- PtAu$_{2}$Al$_{6}$ (I4/mmm): r²SCAN ρ$_{calc}$ 7.78 g/cm3, ΔE vs. competing phases 7 meV atom⁻¹, cohesive energy per atom 4.44 eV per atom, N(E$_{F}$) 0.32 per eV per atom